ordered Cd0.5Zn0.5S (space group P-4m2)
functional: r2SCAN
remark: without LO-TO splitting
maximum zone-center phonon frequency (no LO-TO splitting): 310 cm⁻¹

AgNb3 (space group Pm-3m)
functional: PBE
remark: without LO-TO splitting
maximum zone-center phonon frequency (no LO-TO splitting): 214 cm⁻¹